First-principles data

[DD-PBE0 on HSE06 geometries] 4H-silicon carbide (space group P63mc), Cl_C-P_C pair, 4H polytype, charge -1, spin 1/2, on the hexagonal site of C and the quasi-cubic site of C, about C1 symmetry, nucleus: Cl with 2 Si at 2.13 to 2.38 Å, part of the defect, 2.38 Å from the atom with the most spin (remark: probably depends on the cell's size; the isotropic part lacks core polarization): isotropic part of the ³⁵Cl hyperfine interaction = 32.3 MHz, b(³⁵Cl) (with A∥ = a + 2b) = 2.69 MHz